Calculated properties

Crystal & Space group & Case & Functional & Remark & Result \\
\hline
Y2S3 & Pnma & interstitial H & r²SCAN with HSE06 band edges & - & (1-/1+) thermodynamic transition level above the valence band edge 1.23 eV; (1-/1+) thermodynamic transition level below the conduction band edge 0.23 eV \\
In$_{2}$Ag$_{2}$Se$_{3}$S & C2 & F incorporated on the S sublattice & r²SCAN+rVV10 with HSE06 band edges & further charges may be stable & (1-/1+) thermodynamic transition level above the valence band edge 1.11 eV; (1-/1+) thermodynamic transition level below the conduction band edge 0.06 eV \\
BaGa$_{2}$O$_{4}$ (barium gallate) & P6$_{3}$22 & (10$\bar{1}$0) slab, Ga$_{2}$O$_{3}$-terminated, with Ga$_{2}$O$_{3}$ beneath, from the bulk band edges & HSE06 & - & EA 3.0 eV \\
InGaZnO$_{4}$ (indium gallium zinc oxide) & P2/m & pair made of F incorporated on the O sublattice and a F interstitial defect, ordered alloy & HSE06 & F_i can rearrange into a lower defect & complex binding energy (energy released on pairing) for Fermi energy at the valence band edge 0.08 eV; complex binding energy (energy released on pairing) for Fermi energy at mid-gap 0.88 eV; complex binding energy (energy released on pairing) for Fermi energy at the conduction band edge 0.88 eV; complex binding energy (energy released on pairing) for neutral defects 2.96 eV \\